In the lab, MoSe2 (P63/mmc) at ambient pressure shows a refractive index of 4.22. At the r2SCAN+D3(BJ) level, MoSe₂ (P-6m2) (pressure: 0.5 GPa) shows an energy at which optical absorption first reaches 10 per micrometre of 1.754 eV, a R(589 nm) of 40.57 %, a refractive index at 589 nm of 4.418, a k (589 nm) of 0.615, a refractive index at 193 nm of 1.430 and a k (193 nm) of 2.420. At the r2SCAN50 level, KBa2O6Cl (R-3m) shows an energy at which optical absorption first reaches 10 per micrometre of 9.224 eV, a R(589 nm) of 6.727 %, a refractive index at 589 nm of 1.700, a k (589 nm) of 0.000, a refractive index at 193 nm of 1.801 and a k (193 nm) of 0.000. At the DFT-PBEsol level, Mg₄ZnCdSe₆ (C2) shows an energy at which optical absorption first reaches 10 per micrometre of 2.677 eV, a R(589 nm) of 30.49 %, a refractive index at 589 nm of 3.446, a k (589 nm) of 0.254, a refractive index at 193 nm of 2.271 and a k (193 nm) of 2.151. According to DFT-HSE06, Pb₂Cd₃SnS₆ (P3m1) (fixed Pb₂Cd₃SnSe₆ cell) (remark: doubtful: a control may not isolate what it is meant to, or may not be quite as described) has an energy at which optical absorption first reaches 10 per micrometre of 2.131 eV, a R(589 nm) of 35.72 %, a refractive index at 589 nm of 3.923, a k (589 nm) of 0.417, a refractive index at 193 nm of 1.258 and a k (193 nm) of 1.676. According to DFT-HSE06, Ag₂HfTeO₆ (R3) has an energy at which optical absorption first reaches 10 per micrometre of 4.629 eV, a R(589 nm) of 9.999 %, a refractive index at 589 nm of 1.925, a k (589 nm) of 0.000, a refractive index at 193 nm of 2.126 and a k (193 nm) of 0.398. At the DFT-HSE06 level, K₂SrPbGe₂O₇ (P3) shows an energy at which optical absorption first reaches 10 per micrometre of 5.018 eV, a R(589 nm) of 7.836 %, a refractive index at 589 nm of 1.778, a k (589 nm) of 0.000, a refractive index at 193 nm of 1.919 and a k (193 nm) of 0.748. According to DFT-r2SCAN, chalcopyrite MgSiAs₂ (-1.5% (100) biaxial strain) has an energy at which optical absorption first reaches 10 per micrometre of 2.644 eV, a R(589 nm) of 30.83 %, a refractive index at 589 nm of 3.497, a k (589 nm) of 0.005, a refractive index at 193 nm of 1.621 and a k (193 nm) of 2.465. According to vdW-DF2, ordered MgSn₀.₅Si₀.₅N₂ (I-42m) (uniaxial strain ∥ [001]: +1%) has an energy at which optical absorption first reaches 10 per micrometre of 3.472 eV, a R(589 nm) of 18.59 %, a refractive index at 589 nm of 2.515, a k (589 nm) of 0.053, a refractive index at 193 nm of 2.354 and a k (193 nm) of 0.960. At the DFT-PBEsol level, ordered In₀.₅Al₀.₂₅Ga₀.₂₅Se (P1) shows an energy at which optical absorption first reaches 10 per micrometre of 1.687 eV, a R(589 nm) of 39.87 %, a refractive index at 589 nm of 4.119, a k (589 nm) of 1.094, a refractive index at 193 nm of 1.514 and a k (193 nm) of 1.986. According to DD-RSH-CAM, B₆NP₅ (Pmm2) (+1.5% (001) biaxial strain) has an energy at which optical absorption first reaches 10 per micrometre of 4.162 eV, a R(589 nm) of 24.90 %, a refractive index at 589 nm of 2.992, a k (589 nm) of 0.019, a refractive index at 193 nm of 4.518 and a k (193 nm) of 1.950. According to DFT-r2SCAN, AgBGeSe4 (I-4) has an energy at which optical absorption first reaches 10 per micrometre of 2.018 eV, a R(589 nm) of 35.24 %, a refractive index at 589 nm of 3.790, a k (589 nm) of 0.683, a refractive index at 193 nm of 1.897 and a k (193 nm) of 1.935. According to SCAN, BeHg₃TeS₃ (Amm2) has an energy at which optical absorption first reaches 10 per micrometre of 1.973 eV, a R(589 nm) of 30.17 %, a refractive index at 589 nm of 3.314, a k (589 nm) of 0.611, a refractive index at 193 nm of 2.111 and a k (193 nm) of 1.567. According to DFT-PBEsol, NaLiRaSnSe₄ (I-4) (-1.6% (001) biaxial strain) has an energy at which optical absorption first reaches 10 per micrometre of 2.495 eV, a R(589 nm) of 26.41 %, a refractive index at 589 nm of 3.113, a k (589 nm) of 0.067, a refractive index at 193 nm of 1.734 and a k (193 nm) of 2.074. According to DFT-r2SCAN, SrSbAsO₆ (P312) has an energy at which optical absorption first reaches 10 per micrometre of 4.883 eV, a R(589 nm) of 9.085 %, a refractive index at 589 nm of 1.863, a k (589 nm) of 0.000, a refractive index at 193 nm of 1.873 and a k (193 nm) of 0.536. According to DFT-r2SCAN, Sn3P4 (P-43m) (+1.6% biaxial strain in the (111) plane, other dimensions held) has an energy at which optical absorption first reaches 10 per micrometre of 1.716 eV, a R(589 nm) of 39.78 %, a refractive index at 589 nm of 4.104, a k (589 nm) of 1.100, a refractive index at 193 nm of 1.140 and a k (193 nm) of 2.517. In experiments on unstrained HgSe (F-43m), the refractive index is 3.46 (at 589 nm). According to r2SCAN+rVV10, cinnabar-type HgSe (P3₂21) (applied [11-20]–[1-100] shear of +1.2%) has an energy at which optical absorption first reaches 10 per micrometre of 2.222 eV, a R(589 nm) of 37.96 %, a refractive index at 589 nm of 4.196, a k (589 nm) of 0.236, a refractive index at 193 nm of 1.081 and a k (193 nm) of 1.712. Measurements on unstrained Al4CO4 (orthorhombic) find a refractive index of 1.985 (at 589 nm, least principal value). At the DFT-HSE06 level, Al₄CO₄ (Cmc2₁) (uniaxial ε_[100] = +1%, ε⊥ = 0) shows an energy at which optical absorption first reaches 10 per micrometre of 6.220 eV, a R(589 nm) of 7.270 %, a refractive index at 589 nm of 1.738, a k (589 nm) of 0.000, a refractive index at 193 nm of 2.116 and a k (193 nm) of 0.171. At the DFT-HSE06 level, Bi₆O₈Se (R-3) shows an energy at which optical absorption first reaches 10 per micrometre of 3.288 eV, a R(589 nm) of 20.59 %, a refractive index at 589 nm of 2.662, a k (589 nm) of 0.000, a refractive index at 193 nm of 1.931 and a k (193 nm) of 1.647. At the MN12-SX level, K₂MgCl₂I₂ (I4/mmm) (pressure: 0.5 GPa) shows an energy at which optical absorption first reaches 10 per micrometre of 6.125 eV, a R(589 nm) of 8.164 %, a refractive index at 589 nm of 1.800, a k (589 nm) of 0.000, a refractive index at 193 nm of 2.433 and a k (193 nm) of 0.207. At the SOGGA level, SnGaF₅ (C2/c) shows an energy at which optical absorption first reaches 10 per micrometre of 3.910 eV, a R(589 nm) of 8.425 %, a refractive index at 589 nm of 1.818, a k (589 nm) of 0.000, a refractive index at 193 nm of 1.764 and a k (193 nm) of 0.905. At the DFT-r2SCAN level, ordered KAlSe₁.₅S₀.₅ (Pm) (fixed Rb₂Al₂Se₃S cell) shows an energy at which optical absorption first reaches 10 per micrometre of 4.344 eV, a R(589 nm) of 10.90 %, a refractive index at 589 nm of 1.986, a k (589 nm) of 0.000, a refractive index at 193 nm of 2.428 and a k (193 nm) of 1.429. According to DFT-HSE06, CoCl3 (P-31m) has an energy at which optical absorption first reaches 10 per micrometre of 3.303 eV, a R(589 nm) of 16.50 %, a refractive index at 589 nm of 2.368, a k (589 nm) of 0.000, a refractive index at 193 nm of 1.306 and a k (193 nm) of 0.800. According to TASK, In₅GaP₃Sb₃ (Pmm2) has an energy at which optical absorption first reaches 10 per micrometre of 2.105 eV, a R(589 nm) of 31.90 %, a refractive index at 589 nm of 3.529, a refractive index at 193 nm of 1.316 and a k (193 nm) of 2.408. According to r2SCAN+rVV10, MgGeIn2O5 (P3m1) has an energy at which optical absorption first reaches 10 per micrometre of 3.072 eV, a R(589 nm) of 18.41 %, a refractive index at 589 nm of 2.494, a k (589 nm) of 0.143, a refractive index at 193 nm of 1.813 and a k (193 nm) of 1.109. According to DD-r2SCANH, AgH₂OCl (Pmma) has an energy at which optical absorption first reaches 10 per micrometre of 6.432 eV, a R(589 nm) of 6.723 %, a refractive index at 589 nm of 1.700, a k (589 nm) of 0.000, a refractive index at 193 nm of 2.103 and a k (193 nm) of 0.149. According to PBEsol+U, ordered BeZnS₀.₅Te₁.₅ (Pmm2) has an energy at which optical absorption first reaches 10 per micrometre of 3.028 eV, a R(589 nm) of 27.12 %, a refractive index at 589 nm of 3.172, a k (589 nm) of 0.040, a refractive index at 193 nm of 1.655 and a k (193 nm) of 2.722. At the DFT-r2SCAN level, Li₃BiO₄ (I-43m) shows an energy at which optical absorption first reaches 10 per micrometre of 2.353 eV, a R(589 nm) of 17.67 %, a refractive index at 589 nm of 2.404, a k (589 nm) of 0.303, a refractive index at 193 nm of 2.631 and a k (193 nm) of 0.273. At the rev-vdW-DF2 level, C₂H₃CuClN (P2₁/m) (fixed C₂H₃AuClN cell) shows an energy at which optical absorption first reaches 10 per micrometre of 3.365 eV, a R(589 nm) of 10.63 %, a refractive index at 589 nm of 1.968, a k (589 nm) of 0.000, a refractive index at 193 nm of 2.090 and a k (193 nm) of 0.449. According to DFT-HSE06, Rb₂Ga₂As₂O (C2/m) (fixed Rb₂In₂As₂O cell) has an energy at which optical absorption first reaches 10 per micrometre of 2.119 eV, a R(589 nm) of 24.13 %, a refractive index at 589 nm of 2.846, a k (589 nm) of 0.461, a refractive index at 193 nm of 1.744 and a k (193 nm) of 1.918. According to DFT-HSE06, CaBi2Ta2O9 (I4/mmm) has an energy at which optical absorption first reaches 10 per micrometre of 4.977 eV, a R(589 nm) of 15.32 %, a refractive index at 589 nm of 2.287, a k (589 nm) of 0.000, a refractive index at 193 nm of 2.889 and a k (193 nm) of 1.371. At the DFT-HSE06 level, SnSiO₃ (Cmcm) shows an energy at which optical absorption first reaches 10 per micrometre of 0.553 eV, a R(589 nm) of 13.00 %, a refractive index at 589 nm of 0.845, a k (589 nm) of 0.694, a refractive index at 193 nm of 2.136 and a k (193 nm) of 0.965. At the EV93 level, ilmenite-type CuVO3 (R-3) shows an energy at which optical absorption first reaches 10 per micrometre of 0.980 eV, a R(589 nm) of 50.39 %, a refractive index at 589 nm of 2.552, a k (589 nm) of 2.821, a refractive index at 193 nm of 2.128 and a k (193 nm) of 0.709.